Simulation summary

formula, space group, case, functional, atomic volume [Å3/atom]
La0.9Y0.1NbO4, C2/c, random alloy, r²SCAN, 13.8
Ti0.103Zr0.897S2, P-3m1, random alloy, r²SCAN+rVV10, 22.5
Zn₀.₁₂₅Mg₀.₈₇₅V₂O₄, "I4₁/a, #88", disordered solid solution, r²SCAN+U, 10.7
N2 Sc1 Ta1, "P6₃/mmc, #194", -, r²SCAN, 10.7
Cu₂ZnSi₀.₆₂₅Ge₀.₃₇₅S₄, "Pmn2₁, #31", disordered solid solution, r²SCAN, 18.1
YSi₀.₇₅Co₀.₂₅, "Cmcm, #63", disordered solid solution, r²SCAN, 21.8
AgSH (silver hydrosulfide), "Aem2, #39", -, r²SCAN+rVV10, 18.1
Ba3V0.7Nb1.3O8, R-3m, random alloy, r²SCAN, 16.9
Ag2CdP2S6, C2/c, -, r²SCAN+rVV10, 21.4
LaIn₀.₅Sc₀.₅O₃, "Pnma, #62", disordered solid solution, r²SCAN, 13.7
Mo(S₀.₃₇₁₅Se₀.₆₂₈₅)₂, "R3m, #160", disordered solid solution, r²SCAN+rVV10, 19.8
As1 Cd1 Pt5, "P4/mmm, #123", -, r²SCAN, 16.4
CuAl₀.₇₅Ga₀.₂₅Se₂, "I4̄2d, #122", disordered solid solution, r²SCAN, 21.7
C₁₂H₉Ag₃As₂N₂O₁₂, "P1̄, #2", -, r²SCAN+rVV10, 11.1
Ag1 Sn2 Te4, "R3̄m, #166", -, r²SCAN+rVV10, 29.5
MoO₂(NO₃)₂ (molybdenyl nitrate), "P2₁/c, #14", -, r²SCAN+rVV10, 13.2